Computed values

With PBEsol on r2SCAN+rVV10 geometries, we obtain for a free-standing (001) film of 6 cation layers cut from polar orthorhombic (Pca21) ZrO2 (polar axis c, bare, faces named by its polarization as cut) (remark: not checked against measurements; the film left that phase as it relaxed, and what it became depends on the search) a surface excess energy per unit area relative to the parent crystal, averaged over both sides of 1.563 J/m^2, a relative energy ΔE referenced to monoclinic P21/c bulk of 486.4 meV per cation and a vacuum level of the positively polarized surface relative to the negatively polarized surface of 0.00 eV.

With PBEsol on r2SCAN+rVV10 geometries, we obtain for a free-standing (101) slab of polar orthorhombic (Pca21) HfO₂ with 16 cation layers (polar axis c, bare, faces named by its polarization as cut) (remark: not checked against measurements; the film left that phase as it relaxed, and what it became depends on the search; the phase may yet survive in DFT; a lower form may have been missed) a surface excess energy per unit area relative to the parent crystal, averaged over both sides of 2.052 J/m^2, a relative energy ΔE referenced to monoclinic P21/c bulk of 351.4 meV per cation and a vacuum level of the positively polarized surface relative to the negatively polarized surface of -0.22 eV.

Calculations on a free-standing (101) film of 8 cation layers cut from polar orthorhombic (Pca21) Hf0.5Zr0.5O2 (polar axis c, Hf and Zr in alternate planes, with 1 × (O replaced by 2 F) on each face per 37 Å² cell) with LDA on r2SCAN+rVV10 geometries (remark: not checked against measurements; includes the effect of the field from its faces' net charge; it may have no barrier to the lower form; only metastable) yield a surface excess energy per unit area, averaged over the top and bottom surfaces and referenced to the crystal and free HF and H₂O at 0 K of 0.656 J/m^2, a relative energy (references: monoclinic P21/c bulk, free HF and free H₂O, 0 K) of 231.7 meV per cation and a reaction energy ΔE_r of the pristine film with HF, releasing H₂O, per O replaced by 2 F (negative if favourable) of -3.215 eV.